| Compound | Space group | System | Method | Remark | Result |
|---|---|---|---|---|---|
| ZrCoNiZn | F222 | - | PET-OMat-S (machine-learned potential) | doubtful: it relaxed to a cell whose proportions differ from the given one's by over 8% | incompressibility 142 GPa |
| Sc2ZrCo3 | P4/mmm | - | PBEsol+DMFT | - | largest long-lived d-shell local moment in the paramagnetic state 0.308 μ_B; largest instantaneous d-shell magnetic moment 1.441 μ_B; m*/m_band 1.561 |
| MgB6 | Pm-3m | - | DFT (PBEsol) | - | volume 9.8 Å³/atom |
| La4PtZn2Pd | Pmm2 | - | r2SCAN meta-GGA | - | density 7.728 g/cm^3; average distance from each atom to its closest neighbor 2.958 Å; unit-cell parameter a 4.036 Å; unit-cell parameter b 4.596 Å; c 11.45 Å; Zn-site bond length averaged over the 9 nearest neighbours 3.085 Å |
| Ta5C3As2 | R-3m | on the lattice of Ta5C3P2 | DFT (PBEsol) | - | calculated bandgap 0.00 eV |
| Ti9Mn3CN2 | P-3m1 | - | r2SCAN meta-GGA | - | volume 14.2 Å³/atom |
| Cu6Hf2TaAs6 | P-31m | +3% equibiaxial strain in (11-20) | HSE06 hybrid DFT | - | calculated bandgap 0.00 eV |
| Ba2CaMoO6 | I4/m | - | DFT (PBEsol) | - | single-crystal elastic constant C33 233.9 GPa; single-crystal elastic constant C44 23.13 GPa; Poisson's ratio νH in the Hill approximation 0.338; vL (polycrystal) 5.582 km s⁻¹; speed of sound (shear waves, polycrystal) 2.765 km s⁻¹; Debye characteristic temperature from elastic data 379.3 K |
| MgGeF6 | P-31c | - | DFT (PBEsol) | - | optical transition energy (median) 14.34 eV |
| Fe5PtPdNi | Amm2 | +1% equibiaxial strain in (001) | DFT (PBEsol) | - | calculated bandgap 0.00 eV |
| Ba2AgCd4Al3 | P-4m2 | - | PET-OMat-S (machine-learned potential) | - | volume 26.8 Å³/atom |
| MgZrPdZn | F-43m | - | PET-OMat-S (machine-learned potential) | - | softest optical mode frequency at q = 0 (negative if unstable) 100.9 cm⁻¹ |
| Ni3Au8 | C2/m | - | MS-PBEl | doubtful: the average over energy may be far from the value at the Fermi level itself, and can even change the other way | near-Fermi-level density of states (DOS, window half-width ≈ 0.4 eV) 0.991 states/eV per atom |
| In2F3 | C2/m | +1.5% equibiaxial strain in (001) | DFT (PBEsol) | - | energy relative to the unstrained structure 0.995 meV/atom; average in-plane stress (tensile positive) 0.818 GPa |
| HfZr6N7 | R-3m | at a pressure of 6 GPa | DFT (PBEsol) | - | near-Fermi-level density of states (DOS, window half-width ≈ 0.4 eV) 0.317 states/eV per atom |
| Ga5AlN3Sb3 | Cm | - | DFT-LDA | - | calculated bandgap 0.00 eV |
| LuMn2Sn2 | I4/mmm | - | PET-OMat-S (machine-learned potential) | not the ground state | formation energy -0.09 eV atom⁻¹ |
| CrTe2 | Pnnm | - | PBEsol+DMFT | not the ground state | largest long-lived d-shell local moment in the paramagnetic state 2.625 μ_B; largest instantaneous d-shell magnetic moment 3.036 μ_B |
| Cs2AuSb | Cmcm | - | PET-OMat-S (machine-learned potential) | - | volume 43.8 Å³/atom |
| Zn3CdIr4Rh4Al4 | P-43m | - | DFT (PBEsol) | - | volume 13.6 Å³/atom |
| HfZrS3 | C2/m | ε_[100] = +0.8%, uniaxial | PET-MAD-S 1.6 (machine-learned potential) | - | volume 20.2 Å³/atom |
| GaAlAs2 | P-4m2 | applied [100]–[001] shear of +1.8% | GW (G₀W₀@PBE) | - | calculated bandgap 1.70 eV |
| Li3NbO4 | I4/mmm | - | M11 | - | calculated minimum direct energy gap 8.149 eV |
| IrGa2Al6 | P-62m | - | PET-OMat-S (machine-learned potential) | - | formation energy -0.27 eV atom⁻¹ |